Calculated properties

Task: estimate the r2SCAN meta-GGA result for CoCd2 [Fddd].
Answer: formation energy 0.18 eV per atom

Task: estimate the r2SCAN+rVV10 result for Hf2Pt3SSe9 [Cm] (remark: doubtful: it includes the strain energy of another functional's geometry).
Answer: formation energy -0.86 eV per atom

Q: What does HSE06 hybrid DFT give for Cu₂UGe₂ [P4/nmm, #129] (remark: doubtful: it includes the strain energy of another functional's geometry)?
A: The formation energy is -0.43 eV per atom.

Task: estimate the PET-OMAD-S (machine-learned potential) result for ordered Ba₀.₅Ca₀.₅MgBi₂ [Imma, #74].
Answer: formation energy -0.61 eV per atom

Task: estimate the mBEEF result for ordered RbAlSe₁.₅S₀.₅ [Pm, #6] (remark: doubtful: it includes the strain energy of another functional's geometry).
Answer: formation energy -1.36 eV per atom

Q: What does BEEF-vdW give for MgCoTi₂ [F-43m, #216] (remark: doubtful)?
A: The formation energy is 0.13 eV per atom.

Q: What does DFT (PBEsol) give for ordered PbCdS₁.₅Te₀.₅ [Amm2, #38]?
A: The formation energy is -0.38 eV per atom.

Q: What does MACE-MPA-0 (machine-learned potential) give for La₂CaSiO₆ [R-3, #148]?
A: The formation energy is -3.28 eV per atom.

Q: What does DFT-LDA give for ReRb₂CsO₄ [I-42m, #121] (remark: doubtful: it includes the strain energy of another functional's geometry)?
A: The formation energy is -1.86 eV per atom.

Task: estimate the DFT (PBEsol) result for ZnNi₉Sb₂ [P4/mmm, #123].
Answer: formation energy -0.18 eV per atom

Q: What does DFT (PBEsol) give for SnIn₂FeO₆ [R-3, #148] (magnetic ordering: ferromagnetic)?
A: The formation energy is -1.41 eV per atom.

Q: What does DFT (PBEsol) give for Ni₂SrO₃ [Cmmm, #65]?
A: The formation energy is -1.44 eV per atom.